Computed values

orthorhombic lead hafnium titanium oxide (Pb2HfTiO6) (Pmm2, No. 25) by GGA-PBEsol → min. optical phonon freq. at Γ (imag. as negative) -45.44 cm-1, average electronic part of the relative permittivity 6.581, orientationally averaged refractive index in the long-wavelength limit 2.565
Si2N2O (Cmc21), -2.4% biaxial strain in the (010) plane by PET-OMAD-S+D3(BJ) (machine-learned potential) → min. optical phonon freq. at Γ (imag. as negative) 167.3 cm-1
orthorhombic Dy-Gd-Al compound DyGdAl (Pnma, No. 62) by PBE+U (remark: 4f levels left out) → calculated band gap on the k-point mesh, which may exceed the true gap (0 if below 0.1 eV) 0.00 eV
orthorhombic tantalum iridium tungsten oxide (TaIr2WO8) (Cmm2, No. 35) by r²SCAN → electronic DOS in a window of about ±0.4 eV centered on the Fermi energy 0.240 states/eV per atom
trigonal niobium manganese silicide (Nb5Mn5Si6) (P31m, No. 157) by PET-OMat-S (machine-learned potential) → E_f -0.4 eV per atom
monoclinic Ta-W-Mo compound TaW3Mo3 (Cm, No. 8), +1% (001) biaxial strain, out-of-plane dimension fixed by EAM (force field) → energy relative to the unstrained structure 6.214 meV per atom, average in-plane stress (tensile positive) 6.061 GPa
ZrMoS4 (P-6m2), -0.8% uniaxial strain along [0001] by LDA (remark: doubtful) → electronic DOS in a window of about ±0.2 eV centered on the Fermi energy 0.201 states/eV per atom
trigonal Mo4 S5 Se3 (P3m1, No. 156), (0001) biaxial strain, ε = -1.2% by optB88-vdW → conduction-band effective mass 0.70 mₑ